Calculations on kesterite Cu2ZnGeS4 (I-4) with r2SCAN yield an atomic volume of 18.5 A^3/atom.